r²SCAN run on Sc3Ni7Zn2 (R-3m) finished: scandium 3d density of states at the Fermi energy per eV per scandium atom = 0.45, nickel 3d density of states at the Fermi energy per eV per nickel atom = 0.47, zinc 3d density of states at the Fermi energy per eV per zinc atom = 0.012